First-principles data

| Compound | Space group | Functional | Calculated band gap E_g [eV] |
|---|---|---|---|
| Ag2SrO4 | I4_1/a, no. 88 | HSE06 hybrid DFT | 2.47 |